Task: estimate the r2SCAN meta-GGA result for Ru at the Mo(110)/Si-terminated 3C-SiC(111) coincidence interface (one solute atom per 0.84 nm², matched at 6:5 surface cells, rotated by 19.5°, SiC strained by 2.3% and 0.2%) (remark: not checked against measurements; an idealized interface, with no sites tried inside the SiC; includes a transfer of charge that parted faces wouldn't have).
Answer: free-surface segregation energy of a solute from a substitutional site in bulk Mo to the SiC fracture surface (negative if bound) -0.43 eV